DFT results

r²SCAN predicts that Au3In3Sn (0001) [R-3] (11.3 Å thick film) has a N(E) within ~0.2 eV of EF of 0.431 states/eV per atom.
HSE06 predicts that La6NO5 (010) [C2/m] (16.3 Å thick film) has a N(E) within ~0.2 eV of EF of 0.463 states/eV per atom.
LDA gives ScInAl [P-6m2] a N(E) within ~0.2 eV of EF of 0.442 states/eV per atom and a mean Fermi speed of 4.850 10⁵ m/s.
r²SCAN gives rocksalt YSe [Fm-3m] a N(E) within ~0.2 eV of EF of 0.492 states/eV per atom and a mean Fermi speed of 8.554 10⁵ m/s.
HISS+SOC predicts that the (100) surface of TaRh2Zn [I4/mmm] (8.1 Å film) has a N(E) within ~0.2 eV of EF of 0.498 states/eV per atom.
GGA-PBEsol gives Pd2Te3 [R-3m] a N(E) within ~0.2 eV of EF of 0.381 states/eV per atom.
r²SCAN gives the (11-20) surface of Ru3PtAl4 [R-3m] (6.3 Å film) a N(E) within ~0.2 eV of EF of 0.617 states/eV per atom.
HSE06 predicts that a (110) surface slab of Hf3MoRu2 (thickness ≈ 11 Å) has a N(E) within ~0.2 eV of EF of 0.651 states/eV per atom.
GGA-PBEsol predicts that Zr2Ni2In (100) [Cmmm] (7.8 Å thick film) has a N(E) within ~0.2 eV of EF of 0.952 states/eV per atom.
HSE12s predicts that CuPtSb (010) [Cmce] (12.0 Å thick film) has a N(E) within ~0.2 eV of EF of 0.432 states/eV per atom.
r²SCAN+SOC predicts that WMoGe2 (11-20) [P-6m2] (7.9 Å thick film) has a N(E) within ~0.2 eV of EF of 0.266 states/eV per atom.
r²SCAN gives Fe5Ir (100) [Cmmm] (6.1 Å thick film) a N(E) within ~0.2 eV of EF of 0.704 states/eV per atom, a spin polarization around the Fermi energy of -58.72 % and a largest atomic spin magnetic moment of 2.984 μ_B.
N12 gives SrZn2GeSi [I4mm] a N(E) within ~0.2 eV of EF of 0.234 states/eV per atom.
BEEF-vdW predicts that Co2Ag3Cu [P3m1] has a N(E) within ~0.2 eV of EF of 0.717 states/eV per atom, a spin polarization around the Fermi energy of -59.30 % and a largest atomic spin magnetic moment of 1.764 μ_B.
GGA-PBEsol gives BaSrAu4 [Immm] a N(E) within ~0.2 eV of EF of 0.311 states/eV per atom, a G_VRH of 19.59 GPa, an E_Hill of 52.68 GPa, a Hill-averaged Poisson ratio of 0.344, a polycrystalline longitudinal sound velocity of 2.761 km/s and a transverse wave speed cT in a polycrystalline solid of 1.345 km/s.
SG4 gives Sr2Ga3 (100) [Fdd2] (13.0 Å thick film) a N(E) within ~0.2 eV of EF of 0.664 states/eV per atom.
HSE12s gives LaRhNiSi2 [P4/nmm] a N(E) within ~0.2 eV of EF of 0.280 states/eV per atom.
r²SCAN+D3(BJ)-ATM gives Cu2O (101) [P43212] (3.5 Å thick film) a N(E) within ~0.2 eV of EF of 0.652 states/eV per atom.
BEEF-vdW predicts that a (010) surface slab of Y3Si (thickness ≈ 14 Å) has a N(E) within ~0.2 eV of EF of 1.207 states/eV per atom.
HISS gives TiCrAs [P-62m] a N(E) within ~0.2 eV of EF of 0.329 states/eV per atom.
rMS-RPBEl gives Nb2IrS6 [C2/m] a N(E) within ~0.2 eV of EF of 0.155 states/eV per atom.
BEEF-vdW gives Fe2Pd3Ni (100) [C2/m] (3.9 Å thick film) a N(E) within ~0.2 eV of EF of 1.121 states/eV per atom, a spin polarization around the Fermi energy of -71.21 % and a largest atomic spin magnetic moment of 3.234 μ_B.
MS-PBEl predicts that CaNbO3 (100) [Pnma] (11.3 Å thick film) has a N(E) within ~0.2 eV of EF of 0.416 states/eV per atom.
HSE06 gives Ru2Ni2Cu [I4/mmm] a N(E) within ~0.2 eV of EF of 0.658 states/eV per atom.
v2-sregTM gives the (100) surface of ZrAu2Al2 [P4/nmm] (4.1 Å film) a N(E) within ~0.2 eV of EF of 0.771 states/eV per atom.
GGA-PBEsol gives the (101) surface of ZrNb4Mn5 [P4/mmm] (11.9 Å film) a N(E) within ~0.2 eV of EF of 0.618 states/eV per atom, a spin polarization around the Fermi energy of -0.87 % and a largest atomic spin magnetic moment of 3.607 μ_B.
GGA-PBEsol gives CuZn3Ga (110) [Cmcm] (8.1 Å thick film) a N(E) within ~0.2 eV of EF of 0.317 states/eV per atom.
BLYP predicts that V5Ru2 (100) [C2/m] (9.3 Å thick film) has a N(E) within ~0.2 eV of EF of 1.093 states/eV per atom.
N12 gives Ti8Si (100) [I4/mmm] (4.3 Å thick film) a N(E) within ~0.2 eV of EF of 1.520 states/eV per atom.
HSE06 gives the (11-20) surface of TiNbCAs [P-3m1] (8.1 Å film) a N(E) within ~0.2 eV of EF of 0.214 states/eV per atom.
LDA predicts that MgYNi2Si2 [P-3m1] has a N(E) within ~0.2 eV of EF of 0.526 states/eV per atom.
GGA-PBEsol gives Ta5Mn4Rh [P4/mmm] a N(E) within ~0.2 eV of EF of 0.607 states/eV per atom, a G_VRH of 92.29 GPa, an E_Hill of 247.3 GPa, a stiffness matrix element C11 of 446.3 GPa, a stiffness matrix element C12 of 129.2 GPa and a stiffness matrix element C13 of 199.3 GPa.